First-principles data

* monoclinic HfO2 (P21/c), Sn on Hf's site next to Ti on Hf's site, charge +1, spin 1/2, about C1 symmetry, nucleus: O with 1 Ti at 1.89 Å and 2 Hf at 2.16 to 2.21 Å, 2.58 Å from the atom with the most spin: hybrid DFT (HSE06) spin-up minus spin-down p occupation in the atom's PAW sphere 0.081 electrons